shorted metal-ferroelectric-metal structure of Pca2_1 Hf₀.₅Zr₀.₅O₂(001) with W(110) as top and bottom electrodes, 8 cation planes, ordered alloy, bcc W strained to fit, abrupt single-domain slab, polarization taken from cubic fluorite, bottom to top, O interstitial sitting between cation planes 7 and 8 from the bottom, one per 79 Å², neutral cell by r2SCAN+rVV10 (remark: not checked against measurements) → nearest-neighbour Zr distance of the extra O after relaxation 2.02 Å, distance from the added O to the nearest O (after relaxation) 2.30 Å, nearest-neighbour Hf distance of the extra O after relaxation 2.05 Å